Computed values

SrGaAl2Si (P-3m1), In_Ga, 1/8 substitution by r²SCAN → substitution energy 0.37 eV
Hf2Sn2S3Se5 (Pm), Cl_Se (site 2 of 5), 1/10 substitution by PET-OMat-S+D3(BJ) (machine-learned potential) → substitution energy -1.40 eV
Zn2SeTe (P2), Br_Se (site 1 of 2), 1/6 substitution by GGA-PBEsol → substitution energy 0.71 eV
PdAuSn8 (C2), Sb_Sn (site 2 of 2), 1/24 substitution by GGA-PBEsol → substitution energy 0.19 eV
InAlO3 (R3c), Sn_Al, 1/8 substitution by PET-OMat-S (machine-learned potential) → substitution energy 4.82 eV
wurtzite BN, C_N, 1/18 substitution by SevenNet-l3i5 (machine-learned potential) → substitution energy 3.50 eV
TaMo3N4 (P-6m2), Nb substituting for Ta, 1 in 4 by PET-MAD-S 1.6 (machine-learned potential) → substitution energy -0.15 eV
Cs2ReCl6 (Fm-3m), Te substituting for Cl, 1 in 24 by GGA-PBEsol → substitution energy 2.48 eV